* AuY5Te4 (space group I4/m, No. 87): r2SCAN+rVV10 11 component of the elastic stiffness tensor in Voigt notation 124 GPa, 12 component of the elastic stiffness tensor in Voigt notation 33.9 GPa, 13 component of the elastic stiffness tensor in Voigt notation 19.5 GPa, 33 component of the elastic stiffness tensor in Voigt notation 168 GPa, 44 component of the elastic stiffness tensor in Voigt notation 23.7 GPa, 66 component of the elastic stiffness tensor in Voigt notation 35.3 GPa
* PtHfSr (space group P4/nmm, No. 129): DFT (r2SCAN) 11 component of the elastic stiffness tensor in Voigt notation 124 GPa, 12 component of the elastic stiffness tensor in Voigt notation 45.3 GPa, 13 component of the elastic stiffness tensor in Voigt notation 40.9 GPa, 33 component of the elastic stiffness tensor in Voigt notation 65.4 GPa, 44 component of the elastic stiffness tensor in Voigt notation 21.3 GPa, 66 component of the elastic stiffness tensor in Voigt notation 31.4 GPa
* Cu3TlSe2 (space group C2/m, No. 12): DFT (r2SCAN) 11 component of the elastic stiffness tensor in Voigt notation 83.7 GPa, 12 component of the elastic stiffness tensor in Voigt notation 23.0 GPa, 13 component of the elastic stiffness tensor in Voigt notation 37.6 GPa, 22 component of the elastic stiffness tensor in Voigt notation 89.0 GPa, 23 component of the elastic stiffness tensor in Voigt notation 30.7 GPa, 33 component of the elastic stiffness tensor in Voigt notation 56.8 GPa
* Ho3PON4 (space group I4/mcm, No. 140): DFT (r2SCAN) 11 component of the elastic stiffness tensor in Voigt notation 330 GPa, 12 component of the elastic stiffness tensor in Voigt notation 109 GPa, 13 component of the elastic stiffness tensor in Voigt notation 127 GPa, 33 component of the elastic stiffness tensor in Voigt notation 385 GPa, 44 component of the elastic stiffness tensor in Voigt notation 154 GPa, 66 component of the elastic stiffness tensor in Voigt notation 126 GPa
* Ca3AgAu6Ge4 (space group Imm2): DFT (r2SCAN) 11 component of the elastic stiffness tensor in Voigt notation 140 GPa, 12 component of the elastic stiffness tensor in Voigt notation 57.8 GPa, 13 component of the elastic stiffness tensor in Voigt notation 79.5 GPa, 22 component of the elastic stiffness tensor in Voigt notation 115 GPa, 23 component of the elastic stiffness tensor in Voigt notation 75.9 GPa, 33 component of the elastic stiffness tensor in Voigt notation 115 GPa
* GaNi4Ca (space group Cmmm, No. 65): DFT (r2SCAN) 11 component of the elastic stiffness tensor in Voigt notation 208 GPa, 12 component of the elastic stiffness tensor in Voigt notation 78.1 GPa, 13 component of the elastic stiffness tensor in Voigt notation 101 GPa, 22 component of the elastic stiffness tensor in Voigt notation 216 GPa, 23 component of the elastic stiffness tensor in Voigt notation 88.1 GPa, 33 component of the elastic stiffness tensor in Voigt notation 269 GPa
* SnPdBa (space group P2_13, No. 198): DFT (r2SCAN) 11 component of the elastic stiffness tensor in Voigt notation 69.8 GPa, 12 component of the elastic stiffness tensor in Voigt notation 41.3 GPa, 44 component of the elastic stiffness tensor in Voigt notation 17.5 GPa
* NiMgGeO4 (space group Imma, No. 74): r2SCAN+U 11 component of the elastic stiffness tensor in Voigt notation 269 GPa, 12 component of the elastic stiffness tensor in Voigt notation 80.5 GPa, 13 component of the elastic stiffness tensor in Voigt notation 156 GPa, 22 component of the elastic stiffness tensor in Voigt notation 331 GPa, 23 component of the elastic stiffness tensor in Voigt notation 135 GPa, 33 component of the elastic stiffness tensor in Voigt notation 256 GPa